Computed values

[BEEF-vdW] BaZn₂AgGe (#107), on the lattice of BaMg2AgGe: near-Fermi-level density of states (DOS, window half-width ≈ 0.2 eV) = 0.445 states/eV per atom
[GGA-PBEsol] Li₂CrOCl₅ (#8): largest atomic spin magnetic moment = 0.792 Bohr magnetons
[r²SCAN] InB₃N₄ (#115): softest optical mode frequency at q = 0 (negative if unstable) = 150.2 cm⁻¹
[GGA-PBEsol] LiCd₂AlSe₄ (#82): softest optical mode frequency at q = 0 (negative if unstable) = 48.81 cm⁻¹, average electronic part of the relative permittivity = 6.187, n_∞ (orientational average) = 2.487, refractive index difference n_e − n_o = -0.036
[EAM (force field)] PtPd5 (P-6m2): B_0 = 209 GPa
[vdW-DF-cx] Ni5PtCo2 (I4/mmm) (remark: doubtful: it includes the strain energy of another functional's geometry): alloy formation enthalpy from the Pm-3m parent compounds Ni₃Co and Pt₃Co = -8.702 meV per atom
[GGA-PBEsol] LiMgSb (#186): E_form = -0.50 eV atom⁻¹
[r²SCAN] Ca₂PdPt (#225) (remark: doubtful): mean Fermi speed = 5.692 10⁵ m/s